First-principles data

Task: estimate the r²SCAN result for Hf1 Nb3 (space group Cmcm, orthorhombic).
Answer: ε″ (interband, 3 eV) 17 and ε″ (interband, 5 eV) 15

Task: estimate the r²SCAN result for La1 Ni1 Pd1 Zn1 (space group R3m, rhombohedral).
Answer: lanthanum 5d occupation number per atom 2.3, centroid of the occupied La 5d PDOS (E$_{F}$ = 0) -2.32 eV, lanthanum 4f occupation number per atom 0.2, centroid of the occupied La 4f PDOS (E$_{F}$ = 0) -1.97 eV, nickel 3d occupation number per atom 9.0 and centroid of the occupied Ni 3d PDOS (E$_{F}$ = 0) -1.53 eV